At the r²SCAN level, tetragonal In2Ga3AlP6 (space group P-4m2, No. 115) (cell parameters taken from In2Ga3AlAs6) shows a calculated minimum vertical band gap of 1.020 eV.
According to HSE, Sr2ZnO2I2 (space group C2/m) has a calculated minimum vertical band gap of 4.530 eV.